adsorbed H$_{2}$O on fluorinated bixbyite-phase Y$_{2}$O$_{3}$(111) with a bridging F density of 3.1 nm⁻², molecular adsorption, coverage 0.52 nm⁻² | r2SCAN+rVV10 | shortest bond from adsorbate O to surface Y: 2.42 Å | O-H(ads)···F hydrogen bond length (shortest, H···F): 1.62 Å | maximum change in O–H bond length upon adsorption: 0.031 Å